We ran DFT-r2SCAN on a Ga atom (bonded to 5 O at 1.90 to 2.10 Å) in amorphous InGaZnO4 (cooled at 270 K/ps) (defect-free, quenched sample 6) (remark: such values missed their lab check; a learned potential made the glass) and found that its nuclear quadrupole coupling constant C_Q of ⁷¹Ga is -15.4 MHz and its EFG asymmetry parameter η is 0.62.